First-principles data

DD-r2SCAN run on 3C-SiC (No. 216), vacancy-vacancy pair (v_C–v_C), in its lowest form at each charge (remark: not checked against measurements) finished: lowest principal elastic dipole moment at charge +1 and EF = Ev (positive sign: defect expands the lattice) = -25.8 eV, elastic dipole P_mid (intermediate eigenvalue, positive for outward expansion of the crystal), charge +1, EF = VBM = -1.9 eV, largest eigenvalue of the defect force-dipole tensor at charge +1, with the Fermi level at the valence band edge (positive when the defect expands the lattice) = 15.3 eV